First-principles data

crystal	symmetry	case	method	remark	result
monoclinic Sc5Ge2	C2/c, #15	(11-1) surface plane	r²SCAN+rVV10	-	E_vac − EF 3.41 eV
MgHf3N4	R-3m	-	DFT-r2SCAN	-	bulk modulus B0 233 GPa
cubic Ta2MoIr	Fm-3m, #225	(211) surface plane	DFT-r2SCAN	-	E_vac − EF 4.10 eV
triclinic Zn6VO4(PO4)3	P1, #1	-	r²SCAN+U, scaled to measurement	-	Mn²⁺ emission energy (r2SCAN+U) 2.22 eV
orthorhombic YNi4Pt	Cmmm, #65	-	DFT-r2SCAN	-	bulk modulus B0 174 GPa
trigonal Fe2Co3Si	P-3m1, #164	-	DFT-r2SCAN	-	net magnetization 1.79 μB/atom
trigonal Ti2V4O9	P-3c1, #165	(0001) surface plane	DFT-r2SCAN	-	surface formation energy 1.72 J m-2
tetragonal Hg3BeSe4	I-42m, #121	Cd interstitial defect	r²SCAN+rVV10	with one Hg atom pushed out of its site	relaxation volume of one Cd interstitial 26.5 Å^3